Computed values

Co7Ir intermetallic (space group Fm-3m, No. 225) by PBE => maximum local magnetic moment 1.91 Bohr magnetons, volume magnetization μ0M 1.53 T, abs(P(EF)) 58 %, FM stabilisation energy against the most favourable competing order 56 meV per magnetic atom